{"formula": "Pd-Au-Cu-Al compound PdAuCu4Al6", "sg": "I4/mmm, tetragonal", "xc": "DFT-r2SCAN", "density [g/cc]": 7.306, "avg. NN distance rNN [Å]": 2.577, "unit cell dimension a [Å]": 4.240, "cell parameter along the c axis [Å]": 18.19, "Pd–neighbour distance averaged over the 14 closest atoms [Å]": 2.834, "Au–neighbour distance averaged over the 14 closest atoms [Å]": 2.842}
{"formula": "Cu4PbGeS4Se2", "sg": "Cm, monoclinic", "xc": "DFT-r2SCAN", "density [g/cc]": 5.486, "avg. NN distance rNN [Å]": 2.310, "unit cell dimension a [Å]": 6.683, "unit-cell edge length b [Å]": 11.70, "cell parameter along the c axis [Å]": 6.681, "∠(a, c) of the conventional cell [°]": 108.0}
{"formula": "Mg7PbS4Se2Te2", "sg": "I4mm", "xc": "DFT-r2SCAN", "density [g/cc]": 4.368, "avg. NN distance rNN [Å]": 2.634, "unit cell dimension a [Å]": 5.624, "cell parameter along the c axis [Å]": 22.08, "Pb–neighbour distance averaged over the 6 closest atoms [Å]": 2.839, "Mg–neighbour distance averaged over the 6 closest atoms [Å]": 2.793}
{"formula": "ordered Lu2Sn1.5Ge0.5O7", "sg": "R-3m, rhombohedral", "xc": "DFT-r2SCAN", "density [g/cc]": 8.458, "avg. NN distance rNN [Å]": 2.044, "unit cell dimension a [Å]": 7.205, "cell parameter along the c axis [Å]": 17.72, "Sn–neighbour distance averaged over the 6 closest atoms [Å]": 2.046, "Ge–neighbour distance averaged over the 6 closest atoms [Å]": 1.904}